Compound & Space group & Case & Functional & Result & measured \\
\hline
LiScTe2 & I-42d, No. 122 & - & r2SCAN+rVV10 & total magnetic moment per atom 0.0 μB per atom & - \\
Hg2GeO4 & Fddd, No. 70 & - & r2SCAN+rVV10 & calculated bandgap energy 1.4 eV & - \\
ScCo3BeB & P6/mmm, No. 191 & no spin & r²SCAN & ΔEf -0.3 eV/atom & - \\
PrNi3Ge2 & P6/mmm, No. 191 & - & GGA-PBE & V/N 16 Å^3/atom & - \\
Cu2MgAl2Te5 & C2, No. 5 & - & r²SCAN & ΔEf -0.5 eV/atom & - \\
Hf2MnRh & Fm-3m, No. 225 & - & GGA-PBE & crystal density 12.86 g/cm3; energy relative to competing phases 17 meV atom⁻¹; cohesive energy per atom 6.13 eV/atom; Fermi-level density of states 0.40 per eV per atom & - \\
CuCrO(AsO4) & C2/c, No. 15 & - & r²SCAN & V/N 12 Å^3/atom & - \\
Li3Ge & P63/mmc, No. 194 & - & GGA-PBE & total magnetic moment per atom 0.0 μB per atom & - \\
NaMnSe2 & Pm, No. 6 & - & r²SCAN & V/N 25 Å^3/atom & - \\
CsRbNi2F6 & Fm-3m, No. 225 & - & HSE & ΔEf -2.6 eV/atom & - \\
ScNi4Al & F-43m, No. 216 & - & r²SCAN & V/N 13 Å^3/atom & - \\
RbAuSb & Cmcm, No. 63 & - & r²SCAN & ΔEf -0.5 eV/atom & - \\
Rb6NaO2I & Fm-3m, No. 225 & - & r2SCAN+rVV10 & V/N 36 Å^3/atom & - \\
perovskite CaMoO3 & - & - & r2SCAN+U & crystal density 5.10 g/cm3; energy relative to competing phases -23 meV atom⁻¹ & density 5.171 g/cm³ (perovskite type, X-ray cell volume) \\
SrFe2O4 & P21/m, No. 11 & - & r²SCAN & ΔEf -2.1 eV/atom & - \\
YRe2B2 & Fddd, No. 70 & - & r²SCAN & ΔEf -0.3 eV/atom & - \\